Computed values

r²SCAN+rVV10 gives Pm-3m Fe4N(110) on P3121 Te(10-10) a smallest cross-interface atomic separation of 2.65 angstrom and a dipole potential step across the interface of -0.78 eV.
hybrid DFT (HSE06) gives 4H-SiC(0001) covered by SiO2, with copper in an interstitial site at the interface (1.74×10¹⁴ per cm²) (remark: energies inside the oxide are probably several eV too high; an idealized interface; this method failed its lab check) an E(interstitial, bulk 4H-SiC) − E(main interface site) of 3.27 eV, an interfacial interstitial energy relative to the main interface site of 0.00 eV and an E(interstitial in SiO2 bulk) − E(main interface site) of 0.04 eV.
r²SCAN+rVV10 gives a Nb2AlC(0001)/MgO(100) stack (remark: this method failed a lab check: work of separation) an interface separation energy of 0.93 J/m².
r²SCAN+rVV10 with HSE06 band edges predicts that a La2O2S(0001)/TiP2S6(110) stack has a valence band lineup (La2O2S measured from TiP2S6) of 0.60 eV and a conduction band lineup (La2O2S measured from TiP2S6) of 2.36 eV.